Simulation summary

formula; space group; functional; remark; result
LiBiO2; Ibam; hybrid DFT (HSE06); -; calculated band gap 3.16 eV
cation-first junction between CdS and underlying GaIn3As4 held at +0% strain; -; r2SCAN; positive if it keeps its carrier in the second material; "valence band discontinuity 1.27 eV; conduction band offset (CBO) 0.0362 eV"